Simulation summary

r2SCAN run on cubic GaInYLa (space group F4̄3m), (110) facet, 10.5 Å thick layer finished: electronic DOS in a window of about ±0.2 eV centered on the Fermi energy = 0.691 states/eV per atom